DFT results

crystal, space group, case, lab value, functional, remark, result
monoclinic CuAuCs2O2, "C2/m, no. 12", -, -, B3LYP, -, computed smallest direct gap 2.701 eV
tetragonal Si2GeSn, "P-4m2, no. 115", under biaxial strain of -1% in the (001) plane, -, LDA, -, volume 23.2 Å³/atom
orthorhombic AlGa3As4, "Pmm2, no. 25", "+3% strain along the [100] axis, no transverse cell relaxation", -, GGA-PBEsol, -, "energy relative to the unstrained cell 7.917 meV/atom; uniaxial stress, positive in tension 3.731 GPa"
rhombohedral NbSc2CaO6, "R32, no. 155", P = 9 GPa, -, GGA-PBE, -, change in volume -6.839 %
tetragonal SnHf2SiO8, "I-4m2, no. 119", under biaxial strain of -1.5% in the (001) plane, -, GGA-PBE, -, mean electron effective mass 0.55 m_e
rhombohedral ZrSc2PbO6, "R32, no. 155", -, -, r²SCAN, -, hole mass (harmonic mean over directions) 2.765 m_e
cubic potassium cadmium trichloride, "Pm-3m, no. 221", -, -, GGA-PBEsol, -, computed band gap 1.64 eV
Mn2AlSb, P21, +2% uniaxial strain along [001], -, GGA-PBE, -, "density of states within about 0.2 eV of the Fermi level 0.529 states/eV per atom; spin polarisation near the Fermi level -39.34 %; largest spin moment on one atom 2.434 μB; energy relative to the unstrained cell 2.603 meV/atom; uniaxial stress, positive in tension 2.785 GPa"
hexagonal ReMoS4, "P-6m2, no. 187", -, -, rev-vdW-DF2, -, volume 17.9 Å³/atom
VCo2, P-3m1, on the lattice of VCr2, -, revTPSS, -, net magnetic moment 0.84 μB/atom
CsCl-type lithium auride, "Pm-3m, no. 221", +3.6% [001]/[110] shear strain, -, GGA-PBE, -, computed band gap 0.00 eV
monoclinic CrMo2Sc, "P2/m, no. 10", under biaxial strain of -1% in the (100) plane, -, GGA-PBEsol, -, longest distance from Cr to its first shell of neighbours 2.781 Å; strain normal to the (100) plane 1.209 %
Ir5CoAl6, Cmmm, "+2% uniaxial strain along [100], other dimensions held", -, GGA-PBE, -, mean distance to the nearest neighbour 2.567 Å; shortest distance from Co to its first shell of neighbours 2.545 Å; longest distance from Co to its first shell of neighbours 2.604 Å
ScB5As6, Amm2, -, -, LDA, doubtful: it includes the strain energy of another functional's geometry, formation energy 0.47 eV/atom
rutile-type vanadium(II) fluoride, -, -, -, RPBE, -, lowest optical phonon at the zone centre (negative if imaginary) 71.71 cm⁻¹
cubic CrMgO3, "Pm-3m, no. 221", -, -, CHGNet 0.3.0 (machine-learned potential), without LO-TO splitting, highest zone-center phonon frequency 539 cm-1
In6PAs5, P3m1, +1.2% biaxial strain in the (0001) plane, -, r²SCAN, -, volume 28.5 Å³/atom
rhombohedral AlGa4InP6, "R3, no. 146", under biaxial strain of -2% in the (0001) plane, -, GGA-PBEsol, -, volume 20.3 Å³/atom
Ti4CrFe2Cu, R3m, -, -, GGA-PBE, -, density of states within about 0.2 eV of the Fermi level 0.832 states/eV per atom
hexagonal W5Ge3, "P63/mcm, no. 193", -, -, r²SCAN, -, formation energy 0.34 eV/atom
NiFe, R-3m, +0.5% biaxial strain in the (0001) plane, "unstrained Fe0.5Ni0.5 (alloy, Fm-3m): ordered moment = 2.6 μB (for Fe, neutron diffraction and magnetometry)", GGA-PBE, -, density of states within about 0.2 eV of the Fermi level 0.892 states/eV per atom; mean Fermi velocity 3.462 10⁵ m/s; spin polarisation near the Fermi level -50.61 %; largest spin moment on one atom 2.453 μB
trigonal PdCo3, "P-3m1, no. 164", "ε_[0001] = +1.5%, uniaxial", -, PET-OMat-S (machine-learned potential), -, volume 12.2 Å³/atom
tetragonal SnOS, "P4/nmm, no. 129", -, -, LDA, -, density of states within about 0.2 eV of the Fermi level 0.469 states/eV per atom
Sn2HfS4Se2, -, "sheet, biaxial strain ε_∥ = +2.4%", -, HSE06@PBE, -, computed smallest direct gap 1.877 eV